At the r2SCAN+rVV10 level, the reaction Hf(NMe2)4 → Hf(NMe2)3* + NMe2* (Hf(NMe2)4 = tetrakis(dimethylamido)hafnium) at a full inhibitor layer of ethanol (bound by EtOH + OH* → C2H5O* + H2O; 5.6 per nm²), less one molecule per cell, on Cu native-oxide surrogate, Cu$_{2}$O(100) with 5.6 bridging OH per square nanometer (surface cell area 1.43 nm²) (remark: not checked against measurements; other bonds change too) shows a reaction energy with the products still adsorbed, referenced to the separated reactants of 0.40 eV. At the ωB97M-V//ωB97X-D3(BJ) level, the gas-phase dissociative electron attachment e⁻ + TaOCl2 → TaOCl + Cl⁻ (remark: not checked against measurements; a ground state's spin is unsure; spin-contaminated; lacks the spin-orbit correction) shows an E$_{th}$ (thermochemical, 0 K) of 1.72 eV.